When InBGaAl2P5 (R3m) is calculated with r²SCAN+rVV10 (remark: doubtful: it includes the strain energy of another functional's geometry), the excess enthalpy over a mechanical mixture of R3m In2GaAl2P5 and R3m B2GaAl2P5 is 61.62 meV per atom.